Simulation summary

| crystal | system | method | remark | ⁶⁷Zn NMR quadrupolar coupling parameter C_Q [MHz] |
|---|---|---|---|---|
| amorphous InGaZnO4 of low density (5.24 g/cm³) | Zn atom (bonded to 4 O; 1.95 Å from the defect) at an O vacancy (charge +2; the missing O was bonded to 2 In, 1 Ga and 1 Zn; nearest metals Zn at 1.9 Å, Ga at 2.0 Å, In at 2.3 Å, In at 3.1 Å and In at 3.6 Å) | HSE06 on r2SCAN geometries | such values missed their lab check; a learned potential made the glass; includes a lasting rearrangement of the glass | 28.3 |